DFT results

[HISS + transition-state theory with r²SCAN prefactors] oxygen vacancy (V_O) in amorphous gallium zinc oxide with Ga:Zn = 1:2, simulation cell of 156 atoms, sample ID 2 (remark: a learned potential made the glass; not checked against measurements; corrected for the glass's own relaxation): activation energy of the defect's diffusivity (charge +2, 100 to 400 °C) = 1.90 eV, log10 of the diffusivity's Arrhenius prefactor in cm²/s (charge +2, 100 to 400 °C) = -2.9
[PBEsol + Boltzmann transport] Al-adsorbed hcp Ru(11-20) surface with one Al adatom per surface cell, 80 Å² surface supercell (remark: the same calculation in r2SCAN missed its lab check): diffuseness 1 - p of electron scattering (share of drift momentum lost, 0 if specular) = 0.704, added resistivity times thickness per surface of a thick film (averaged over current directions) = 5.44 μΩ cm nm, added resistivity times thickness per surface of a thick film (current along [0001]) = 2.77 μΩ cm nm, added resistivity times thickness per surface of a thick film (current along [1-100]) = 8.13 μΩ cm nm, diffuse-scattering cross-section per defect = 6.9 Å², rise in resistivity times thickness over the clean surface's, scaled to one defect per nm² = 0.54 μΩ cm nm
[DFT-HSE06] substitutional nitrogen impurity (N_O) in an amorphous oxide of In and Ga in the atomic ratio 1:5, O site, first coordination shell in the undefected structure: 3 Ga at 1.84, 1.90, 1.98 Å (remark: a learned potential made the glass; not checked against measurements, and a related check on crystals missed; one site in one model; includes a lasting rearrangement of the glass): transition level above valence band (+1/-1) = 2.17 eV
[RPBE//r²SCAN+rVV10] hydroxyl-terminated β-Ga2O3(010), 5.8 terminal OH and 5.8 bridging OH per nm², reaction O-H* + Hf(NMe2)4 → O-Hf(NMe2)3* + HNMe2 (first ligand exchange), 1.37 nm² surface cell (remark: not checked against measurements; other bonds change too): reaction energy (from the separated reactants to the separated products) = -0.03 eV, reaction energy (from the separated reactants to the adsorbed products, before desorption) = 0.16 eV, desorption energy of the gaseous product = -0.19 eV
[HSE06 ΔSCF on r²SCAN geometries] amorphous In-Zn-O with In:Zn = 1:1, Zn atom (with a share of the trapped electrons; neighbours O at 1.96, 2.07 and 2.09 Å; nearest metal In at 2.61 Å; 3.09 Å from the defect) at interstitial H (charge -1; as a hydroxyl; nearest metals In at 2.7 Å, In at 2.7 Å, In at 2.9 Å, In at 3.1 Å and Zn at 3.1 Å) (remark: not checked against measurements; a learned potential made the glass; it may ionize in a larger cell; metals trap two of the electrons, and in HSE06 such forms are almost never as stable as charge +1; includes a lasting rearrangement of the glass; without the cell's charged background, about 0.2 eV higher per unit of positive charge): core-level Zn 2p binding-energy shift (relative to its element's mean in the defect-free film) = 0.09 eV
[rev-vdW-DF2] Cl on Se's site in free-standing monolayer 1T-ZrSe2 (remark: depends on the cell's size; a lower bound, as the guest's own compounds aren't counted; not checked against measurements): formation energy when neutral (Zr-rich, with Cl from Cl2 gas) = -2.95 eV, formation energy when neutral (Se-rich, with Cl from Cl2 gas) = -1.00 eV
[ωB97X-D3(BJ)] gaseous Ga(tBu)3⁺, doublet, cation of: tris(tert-butyl)gallium: shortest Ga-C distance (center to ligand) = 1.984 Å, longest Ga-C distance (center to ligand) = 2.364 Å, smallest C-Ga-C angle = 110 degrees, largest C-Ga-C angle = 140 degrees
[optB88-vdW//rev-vdW-DF2] dissociation of adsorbed BH into adsorbed B and H on Ir(211) with 14.6 preadsorbed F atoms per nm², surface cell area 1.09 nm² (remark: the same calculation in rev-vdW-DF2 missed its lab check on clean surfaces' barriers; the layer has a lower arrangement that the search missed; the layer rearranges into a lower form than its reference; the clean surface's value is doubtful; the top lies below the separated reactants or products): energy of the transition state less that on the clean surface, both relative to the gas = 1.56 eV
[r²SCAN on r²SCAN+rVV10 geometries] hydroxylated monoclinic ZrO2(-111), with 4.5 bridging OH per nm², F atom (bonded to Zr of the surface; F-surface Zr 1.99 Å; one of 2 alike) of reacted NF3 (split into NO (with O from the slab, with no bond to the surface) and 3 × F (on Zr)), coverage 0.75 per nm² (remark: other products may be lower): Bader charge of F (ground state) = -0.74 e, Bader charge of F (with the core hole, counting its charge) = 0.01 e, adsorbate's gain of Bader electrons with the core hole (which overstates the charge transfer) = 0.22, range of the initial-state F 1s shifts over the like atoms (highest less lowest) = 0.10 eV
[HSE06 ΔSCF on r²SCAN+rVV10 geometries] H–Si(100)(2×1) with one Si–H bond per dimer atom, N atom (in C2H6N; bonded to 2 C, and to Si of the surface) of the adsorbed product of the step Si-H* + HfCp(NMe2)3 → Si-NMe2* + HfH(C5H5)(NMe2)2, θ = 0.85 nm⁻² (remark: not checked against measurements; the product may have lower forms): core-level N 1s binding-energy shift (relative to N bonded to 2 C and Hf in gaseous HfCp(NMe2)3) = -0.15 eV
[DFT-PBEsol] yttrium-doped wurtzite GaN (4.17% of cation sites), σ = 0, monodomain, single SQS configuration, Ga46Y2N48 (remark: not checked against measurements): elastic constant C11 = 323 GPa, elastic constant C12 = 127 GPa, elastic constant C13 = 99 GPa, elastic constant C33 = 347 GPa, elastic constant C44 = 85 GPa
[r²SCAN+rVV10//rev-vdW-DF2] surface reaction Si2H6(ads) + Cl(ads) → SiH3SiH2(ads) + HCl(ads) on Rh(111) bearing 6.0 preadsorbed Cl per nm², surface cell area 1.01 nm² (remark: the same calculation in rev-vdW-DF2 missed its lab check on clean surfaces' barriers; a bond is so stretched that an adsorbate may be little more than its pieces; an adsorbed state may be short-lived; the path may rise further; only an estimate, as no saddle converged; the slab's lower magnetic state isn't used): reverse activation barrier from the separately adsorbed products = 3.08 eV
[DFT-HSE06] regular Si-Si bond near the SiO2/Si(001) interface (model 3), 1.6 Å into the Si from interface 1, total charge 0, reaction: Si-Si + HF → Si-F + H-Si (remark: one path at one site in one model; an end point may not be fully relaxed; not checked against measurements): forward barrier = 1.90 eV, reverse barrier = 2.04 eV, reaction energy (final less initial state) = -0.14 eV
[transition-state theory on optB88-vdW//r²SCAN+rVV10] bare W(110), tetrakis(dimethylamido)hafnium adsorbed on a full inhibitor layer of methanesulfonic acid (bound by MeSO3H → CH3SO3* + ½ H2; 6.1 per nm²), less one molecule per cell,, 1.48 nm² cell (remark: not checked against measurements; its electronic state is in doubt; with estimated vibrations): Arrhenius activation energy of molecular desorption (250 °C) = 0.85 eV, log10 of the rate constant of molecular desorption in s⁻¹ (150 °C) = 8.9, log10 of the rate constant of molecular desorption in s⁻¹ (250 °C) = 10.9, log10 of the rate constant of molecular desorption in s⁻¹ (350 °C) = 12.2
[LAK on r²SCAN geometries] F-43m GaAs containing 8.1×10²⁰ cm⁻³ of Mg_Ga defects (3.7% of Ga sites), periodically repeated neutral dopants, lattice constants fixed at the undoped r2SCAN values, no SOC (remark: not checked against measurements): number of free holes per dopant = 1
[B2GP-PLYP-D3(BJ)//ωB97X-D3(BJ)] gas-phase ion-pair formation e⁻ + Fe(C4H6)(CO) → Fe(CO)⁻ + 1,3-C4H6⁺ + e⁻, ligand: butadiene (remark: not checked against measurements): thermochemical threshold energy at 0 K = 10.36 eV